Calculations on aluminum monoxycarbide (Al₂CO) in No. 160 with SevenNet-l3i5 (machine-learned potential) yield a volume of 11.7 Å³/atom. Calculations on AsBiNi₂ in No. 187 with PBEsol yield a lattice constant a of 3.813 Å, a lattice constant c of 5.204 Å, a density of 10.17 g/cm³, a mean distance to the nearest neighbour of 2.466 Å, a shortest distance from As to its first shell of neighbours of 2.501 Å and a longest distance from As to its first shell of neighbours of 2.501 Å. With PBE, we obtain for SiO2 in P6222 (+0.8% biaxial strain in the (11-20) plane) a lattice constant a of 5.128 Å, a lattice constant c of 5.633 Å, a density of 2.353 g/cm³, a mean distance to the nearest neighbour of 1.626 Å, a shortest distance from Si to its first shell of neighbours of 1.624 Å and a longest distance from Si to its first shell of neighbours of 1.627 Å. In the lab, unstrained SiO2 (high quartz (hexagonal), P6222) shows a = 5.01, c = 5.47 Å (high-temperature form). In the lab, unstrained SiO2 (high quartz, P6222) shows a density of 2.52 g/cm³ (theoretical density, high-temperature phase). Calculations on C14 Laves phase Fe₂Nb in No. 194 ((0001) in-plane biaxial strain of -4.5%) with SevenNet-0 (machine-learned potential) yield a volume of 12.4 Å³/atom. With r²SCAN, we obtain for TiNbCu4 in Amm2 (+0.5% biaxial strain in the (001) plane) a density of states within about 0.2 eV of the Fermi level of 0.534 states/eV per atom, an energy relative to the unstrained cell of 0.261 meV/atom and a mean in-plane stress, positive in tension of 0.936 GPa. Calculations on Hf₂Se₆Sn in No. 71 (at 2 gigapascals) with PBE yield a lattice constant a of 4.849 Å, a lattice constant b of 6.758 Å, a lattice constant c of 13.11 Å, a density of 7.340 g/cm³, a mean distance to the nearest neighbour of 2.772 Å and a shortest distance from Se to its first shell of neighbours of 2.698 Å. Calculations on Al₉FeMn₂Tb in No. 12 with PBE yield a lattice constant a of 4.986 Å, a lattice constant b of 12.56 Å, a lattice constant c of 6.728 Å and a β of the conventional cell of 111.0 °. With HSE06@PBE, we obtain for Al₂Ga₂O₈Si in No. 8 ((001) in-plane biaxial strain of -0.75%) a calculated band gap of 5.43 eV. With PBEsol, we obtain for GaAlSe3 in Cm an energy of formation of -0.61 eV/atom. Calculations on NiAs-type PtSn (-1% strain applied along the [11-20] axis) with MACE-MPA-0 (machine-learned potential) yield an energy relative to the unstrained cell of 0.491 meV/atom and a uniaxial stress, positive in tension of -0.740 GPa. With rVV10, we obtain for PbSnH4 in P4/nmm a volume of 14.1 Å³/atom. Calculations on VW3Ge2Si6 in Cm with PBEsol yield a mean distance from the V site to its 10 nearest neighbours of 2.618 Å. Calculations on MnCoAs4 in P2/m (+2% biaxial strain in the (001) plane, other dimensions held) with LDA yield a density of states within about 0.2 eV of the Fermi level of 0.556 states/eV per atom, a spin polarisation near the Fermi level of -56.44 % and a largest spin moment on one atom of 0.652 μB. With PET-OMat-S (machine-learned potential), we obtain for ordered Sn₀.₂Si₀.₃Ge₀.₅ in No. 160 an energy of formation of 0.08 eV/atom. Calculations on Ti2IrPdSi4 in Pm (+0.75% uniaxial strain along [010]) with r²SCAN yield a longest distance from Ir to its first shell of neighbours of 2.646 Å and a mean transverse strain of -0.358 %. Calculations on Sr2Ga3Al5 in P2 (-3.6% uniaxial strain along [001]) with optB88-vdW yield a calculated band gap of 0.00 eV.